ordered NiGa0.5Al0.5 (P4/mmm, tetragonal) | PW91 (remark: doubtful: it includes the strain energy of another functional's geometry) | formation energy: -0.50 eV/atom
RuNiSi4 (P4/mmm) | DFT-r2SCAN | formation energy: -0.35 eV/atom